formula  symmetry  case  method  remark  formation energy E_f [eV]
MnCo5Ni2  P4/mmm, No. 123  Vac_Co^0 (next to 8 Co and 4 Ni), relative to the pure elements, supercell of 32 atoms  GGA-PBEsol  -  2.1
AsP3  R3  neutral P interstitial, 36-atom cell, P-rich  DFT-LDA  doubtful: it includes the strain energy of another functional's geometry  1.5
Sc2MoO6  P42/mnm, No. 136  Vac_Mo^0, relative to the pure elements, supercell of 36 atoms  GGA-PBEsol  doubtful  13.2
CaGa4  P-1, No. 2  Vac_Ga^0 (site 2 of 2), Ga-rich environment, 25 atoms per supercell  MS-PBEl  doubtful: it includes the strain energy of another functional's geometry  0.7
Bi2Sb4Se3Te6  P3m1, No. 156  Vac_Bi^0 (next to 3 Se and 3 Te), relative to the pure elements, supercell of 45 atoms  r2SCAN+rVV10  -  2.2
ordered Sc0.125In0.875N  C2/m, No. 12  Vac_N^0 (site 1 of 4), relative to the pure elements, supercell of 32 atoms  r²SCAN  -  2.5
TaW5Mo3  P-1  neutral Mo vacancy (site 1 of 4), 36-atom cell, from the pure elements  HSE  doubtful: it includes the strain energy of another functional's geometry  4.7
Na2HgBr4  Cmmm, No. 65  Vac_Br^0 (4-fold site), relative to the pure elements, supercell of 28 atoms  r2SCAN+D3(BJ)-ATM  -  2.8
RuCo3Ge3Si  R3, No. 146  Ge_Ru^0, relative to the pure elements, supercell of 32 atoms  rVV10  doubtful: it includes the strain energy of another functional's geometry  3.4
BaLaCuO4  I4mm  neutral O vacancy (next to 1 Cu and 1 La), 35-atom cell, from the pure elements  HSE  doubtful: it includes the strain energy of another functional's geometry  0.5
TiRh2Sn  I4/mmm, No. 139  Vac_Rh^0, relative to the pure elements, supercell of 32 atoms  r²SCAN  -  1.6
VCuAl  I4mm, No. 107  Va_V^0, relative to the pure elements, supercell of 27 atoms  PET-OMat-S (machine-learned potential)  -  1.7
ScCoGa3  Pm-3m, No. 221  Sc_Ga^0 (14-fold site), relative to the pure elements, supercell of 30 atoms  MACE-MPA-0 (machine-learned potential)  -  -0.1
Sn7Ge4Si  P3m1, No. 156  Si_Ge^0 (site 1 of 4), relative to the pure elements, supercell of 36 atoms  GGA-PBEsol  -  0.3
Zr2Nb2WC5  Cm  neutral W-on-Nb antisite (site 2 of 2), 30-atom cell, from the pure elements  r²SCAN  -  1.4
Zn7S3Te4  Imm2, No. 44  Vac_S^0 (site 2 of 2), relative to the pure elements, supercell of 28 atoms  GGA-PBEsol  -  3.4